- triclinic Sr16FeSc7W8O48 [P-1, triclinic]: r²SCAN+U (remark: the magnetic order is undecided) magnetic moment 0.01 μB per atom
- tetragonal ordered Mg0.2Hg0.8Te [I-4m2, tetragonal], neutral Hg vacancy (V(Hg)), in the mercury-rich limit: r²SCAN+rVV10 defect formation enthalpy ΔH_f 1.18 eV
- clinopyroxene CaNiGe2O6: r²SCAN+U bulk elastic modulus 114 GPa
- tetragonal RbK3Li12Si4O16 [I4/m, tetragonal]: r2SCAN meta-GGA shear modulus G 42 GPa, Young modulus 105 GPa
- inverse trirutile Cr2WO6 [P42/mnm, tetragonal], start: r²SCAN: spin-polarised G0W0 from r²SCAN (with PBEsol+U's spin-orbit coupling added) G0W0 quasiparticle band gap including spin-orbit coupling (r2SCAN starting point) 1.96 eV, conduction band edge spin splitting (r2SCAN+G0W0 with SOC) 0.00 eV, energy of the lowest unoccupied d level above the conduction band minimum (G0W0 on r2SCAN, with SOC) 0.00 eV
- Th4Ge3Sb [Cmmm]: r2SCAN meta-GGA volume per atom 29.4 Å3/atom
- cubic Al31Si(1 1 1) surface [Pm-3m, cubic]: r2SCAN meta-GGA surface energy γ 0.91 J m⁻²
- monoclinic ordered HgSe0.25S0.75 [C2, monoclinic]: r2SCAN meta-GGA formation energy -0.24 eV/atom
- orthorhombic SrLaAuSi3 [Fmmm, orthorhombic]: r2SCAN meta-GGA density 6.14 g/cm³, energy above the convex hull of competing phases 0 meV/atom, cohesive energy E_c 4.66 eV/atom, total DOS at the Fermi energy 0.42 per eV per atom
- hexagonal Nb2PtAl3(10-10) surface [P63/mmc, hexagonal]: r2SCAN meta-GGA work function 4.00 eV
- defect chalcopyrite HgGa2S4 [I-4], (102) surface: r²SCAN+rVV10 (remark: from the mean of two faces 0.3 eV apart) semilocal IP 6.71 eV, CBM depth below vacuum (semi-local functional) 4.64 eV
- tetragonal Er2TeO6(1 0 0) surface [P42/mnm, tetragonal]: r2SCAN meta-GGA surface energy γ 1.38 J m⁻²
- rhombohedral Y2CSe [R-3m, rhombohedral]: r²SCAN+rVV10 magnetic moment 0.00 μB per atom
- eta2-CuAl: r²SCANh calculated band gap 0.00 eV; vs measured: band gap = 0 eV (metallic, no gap)
- monoclinic ordered AgTe0.5S1.5 [Cc, monoclinic]: DD-r²SCANH with spin-orbit coupling smallest vertical gap relative to the band gap E_g, both from DD-r2SCANH 0.00 eV
- orthorhombic Zn2TiO4 [Pnma, orthorhombic]: r2SCAN meta-GGA density 4.25 g/cm³, energy above the convex hull of competing phases 82 meV/atom, cohesive energy E_c 5.00 eV/atom; vs measured: Zn2TiO4 (spinel, Fd-3m): density = 5.33 g/cm³ (X-ray density)